* CaKRbH4 [I4mm], neutral vacancy on the Ca sublattice (VCa), 35 atoms per supercell: r2SCAN meta-GGA mean outward relaxation of the nearest neighbours around the defect -0.089 Å, maximum change in position of a host atom 0.759 Å
* tetragonal TiSrO3, Ir dopant on a Ti site (IrTi), 1 out of 8: HSE06 hybrid DFT ΔE_sub 7.97 eV
* AlGa3SeTe5 [Cm]: DFT (PBEsol) enthalpy of formation -0.33 eV/atom
* WMnAl2O8 [Cmmm], (010) slab, slab thickness = 9.7 Å: DFT (PBEsol) IP 6.68 eV
* ordered CdS0.5Se0.5 [P3m1]: HSE06@PBE calculated E_gap 1.54 eV
* AlTlPo2 [I4/mcm]: vdW-DF-cx average volume per atom 32.7 Å^3/atom
* In5Cu2Au2Ni6 [P3m1], Pt dopant on a Ni site (PtNi) (site 2 of 6), 1 out of 18: r2SCAN meta-GGA D(E) averaged from about 0.4 eV below to about 0.4 eV above E_F 0.544 states/eV per atom
* CaNi4O8 [R-3m], Sb substituting for Ni (site 2 of 2), 1 in 8: DFT (PBEsol) D(E) averaged from about 0.4 eV below to about 0.4 eV above E_F 0.489 states/eV per atom, degree of spin polarisation around E_F 39.54 %, net spin magnetic moment per cell 4.831 μB, maximum atom-resolved spin moment 1.449 μB
* Cr4W [I4/m], (110) slab, slab thickness = 4.6 Å: r2SCAN meta-GGA (remark: doubtful) ⟨d_NN⟩ 2.282 Å, shortest nearest-neighbor distance 2.227 Å
* Pt2S3Se, neutral S-on-Se antisite in a sheet, 36-atom cell, from the pure elements: HSE06 hybrid DFT formation enthalpy 0.04 eV
* IrRh2In3 [Cmmm], (010) surface, 13.1 Å film: HSE06 hybrid DFT calculated E_gap 0.00 eV
* Sn3Ge3STe5 [P1], neutral vacancy on the Sn sublattice (VSn) (next to 6 Te), 24-atom supercell, referenced to the pure elements: r2SCAN meta-GGA (remark: doubtful: it includes the strain energy of another functional's geometry) formation enthalpy 0.13 eV
* Cu2CaSi [P63/mmc]: HSE12s (remark: doubtful) D(E) averaged from about 0.4 eV below to about 0.4 eV above E_F 0.244 states/eV per atom
* AlNiRuMn [F-43m]: DFT-LDA magnetization M 0.98 μB per atom
* trigonal ZrLi2F6, (11-20) slab, slab thickness = 10.0 Å: HSE06 hybrid DFT CBM depth below vacuum 1.66 eV
* Sn2Pb2MgS5 [R3m]: DFT-LDA D(E) averaged from about 0.2 eV below to about 0.2 eV above E_F 0.016 states/eV per atom